Calculated properties

At the mBEEF level, Y2SSe2 (Immm) (remark: doubtful: it includes the strain energy of another functional's geometry) shows a formation energy per atom of -2.19 eV per atom. According to r²SCAN+rVV10, a sheet of NbO2I (Pnma) (2 layers) has a VBM depth below vacuum of 5.91 eV. At the vdW-DF-cx level, Hf3NbAl2 (P-3m1) shows a density of states within about 0.2 eV of the Fermi energy of 0.890 states/eV per atom. According to DFT (r2SCAN), the NbRuP(001) surface (Pnma) (3.6 Å film) has a workfunction of 4.05 eV. At the DFT (PBEsol) level, Ir substituting for Ru (next to 3 Sb and 6 U) in URuSb (P-62m) (1 in 9) shows a density of states within about 0.4 eV of the Fermi energy of 1.939 states/eV per atom, a spin polarisation of the electronic states near the Fermi level of 70.70 %, a cell spin magnetic moment of 19.51 μB and a largest local magnetic moment (spin contribution) of 1.912 μB. At the DFT (PBEsol) level, the LaYAg2(110) surface (Fm-3m) (13.0 Å film) shows a density of states within about 0.2 eV of the Fermi energy of 1.010 states/eV per atom. According to vdW-DF2, the (100) surface of Fe2PtNi (I-4m2) (5.5 Å film) has a workfunction of 4.46 eV. According to DFT (PBEsol), the point defect P(Nb)^{×} in ZrNb2P (Cmcm) (24-atom cell, from the pure elements) has a formation enthalpy of 0.38 eV. According to DFT (r2SCAN), the MgBeCd2Te4(010) surface (Cm) (6.6 Å film) has a VBM depth below vacuum of 5.62 eV. At the DFT (r2SCAN) level, the point defect Bi(Sb) (4-fold site) in LaCu2Sb2 (Cmme) (1 in 12) shows a density of states within about 0.4 eV of the Fermi energy of 0.271 states/eV per atom. According to hybrid DFT (HSE06), a neutral Se-on-S antisite (site 1 of 3) in Pb2Sn2S3Se (P4mm) (32-atom cell) has a calculated gap between the highest occupied and lowest unoccupied levels of 0.328 eV. According to r²SCAN+SOC, Zn substituting for In (site 1 of 3) in YSc2In3N6 (Pmm2) (1 in 6) has a calculated largest energy gap near the Fermi level of 1.670 eV and a calculated gap between the highest occupied and lowest unoccupied levels of 0.000 eV. According to DFT (PBEsol), Cd4MgHgZn2Te8 (Imm2) has a hole effective mass (harmonic mean over directions) of 0.178 m_e and a Cd2HgZnTe4–Cd2MgZnTe4 mixing energy (Amm2 endmembers as reference) of 0.648 meV per atom. At the B3PW91 level, the point defect V(As)^{×} (next to 4 Ga) in InGa3P2As2 (P3m1) (32-atom cell) (remark: doubtful) shows a cell spin magnetic moment of 0.500 μB and a largest local magnetic moment (spin contribution) of 0.056 μB. At the TPSSh level, the point defect Cd(Zn) in BeZnSi2P4 (I-4) (1 in 5) shows a calculated largest energy gap near the Fermi level of 1.914 eV and a calculated gap between the highest occupied and lowest unoccupied levels of 1.914 eV. According to HISS, the point defect V(Co)^{×} in TaIrCo4 (F-43m) (24-atom cell) has a largest local magnetic moment (spin contribution) of 2.239 μB. According to HSEsol, the (100) surface of In2PSb (C2) (10.9 Å film) (remark: doubtful: the k-mesh, or the interpolation on it, may be too coarse) has a calculated minimum direct band gap of 1.292 eV. According to DFT (LDA), the (100) surface of CeRh2Ge2 (I4/mmm) (4.1 Å film) (remark: doubtful) has a magnetic moment of 0.07 μB/atom. At the hybrid DFT (HSE06) level, LiAuS2 (C2/m) shows a calculated largest energy gap near the Fermi level of 0.700 eV and a calculated gap between the highest occupied and lowest unoccupied levels of 0.368 eV. According to hybrid DFT (HSE06), the point defect Hg(Ag) in Ag3AsO4 (P-43n) (8.33% Hg) has a density of states within about 0.4 eV of the Fermi energy of 0.061 states/eV per atom. At the DFT (r2SCAN) level, the Cd4Se3Te(11-20) surface (R3m) (8.7 Å film) shows a VBM depth below vacuum of 5.85 eV. At the hybrid DFT (HSE06) level, Mg3RhAl3Si2 (P-62m) (remark: doubtful: it includes the strain energy of another functional's geometry) shows a formation energy per atom of -0.40 eV per atom. According to PET-OMat-S+D3(BJ) (machine-learned potential), RbSrCl3 (P4/mbm) has a mean atomic volume of 33.7 Å^3/atom. At the DFT (r2SCAN) level, VFe2Pb3 (Cmmm) shows a density of 10.33 g/cm^3, a ⟨d_NN⟩ of 2.762 Å, a lattice parameter a of 5.454 Å, a b-axis lattice constant of 9.905 Å, a cell length c of 4.666 Å and a mean separation ⟨d⟩ between lead and its 6 closest neighbors of 2.822 Å. According to hybrid DFT (HSE06), the point defect P(Se) in Cd6S5Se (P2/m) (1 in 4) has an energy of substitution of 2.45 eV. At the DFT (r2SCAN) level, the point defect Ga(Ti)^{×} (next to 10 Ga and 2 Ti) in Ti3Ga5 (Pmmm) (32-atom cell) shows a mean outward relaxation of the nearest neighbours around the defect of 0.000 Å and a maximum host-atom displacement of 0.100 Å. At the hybrid DFT (HSE06) level, the point defect Mo(Hf) in Ba2YHfO6 (Fm-3m) (1 in 4) (remark: doubtful: the cells may be in different spin or electronic states, so their differences needn't come from the stated change) shows an energy of substitution of -1.49 eV. According to hybrid DFT (HSE06), the half-Heusler HfRhAs(110) surface (10.6 Å film) has a conduction band minimum below the vacuum level of 3.70 eV. According to DFT (LDA), the LaScP2(10-10) surface (R-3m) (11.5 Å film) has a density of states within about 0.2 eV of the Fermi energy of 0.483 states/eV per atom. At the hybrid DFT (HSE06) level, InAl4N2P3 (R3m) shows a formation energy per atom of -0.56 eV per atom. At the BLYP level, Ni substituting for Cr in WCr2 (Fd-3m) (1 in 16) (remark: doubtful: it includes the strain energy of another functional's geometry) shows an energy of substitution of -0.11 eV. At the hybrid DFT (HSE06) level, the RbZnP(11-20) surface (P-6m2) (10.1 Å film) shows a γ_surf of 0.42 J m-2.